* ordered Si0.5Sn0.5 (R3m), under biaxial strain of -3% in the (0001) plane: DFT (PBEsol) (remark: doubtful: the gap is so narrow that the bands may be inverted) mh* (harmonic average over directions) 0.122 m_0
* In3PAsSb (Imm2), under biaxial strain of -0.75% in the (100) plane: DFT (PBE) longest Sb bond length in the first coordination shell 2.813 angstrom, strain perpendicular to the (100) plane 0.531 %